Computed values

UNi<sub>4</sub>Cu(111) (space group F-43m, cubic)
functional: DFT (r2SCAN)
E<sub>ads</sub>(O) from r2SCAN: -1.29 eV
E<sub>ads</sub>(C) from r2SCAN: 2.37 eV
r2SCAN-calculated ΔΔE_ads(C − O): 3.658 eV

ZrTa<sub>3</sub>N<sub>6</sub>(010) (space group Pmc2<sub>1</sub>, orthorhombic), slab: large
functional: DFT (r2SCAN)
E<sub>ads</sub>(O) from r2SCAN: 0.248 eV